Calculated properties

r2SCAN meta-GGA predicts that Nb$_6$BaO$_{16}$ in Amm2 has an energy of formation of -2.96 eV per atom.
PET-OMat-S (machine-learned potential) gives Sn$_2$NiCoCa in I$\bar{4}$m2 an elastic constant C44 of 3.30 GPa, a Poisson's ratio (Hill average) of 0.437, a longitudinal speed of sound in a polycrystal of 3.503 km/s, a transverse speed of sound in a polycrystal of 1.171 km/s and an elastic Debye temperature of 144.6 K.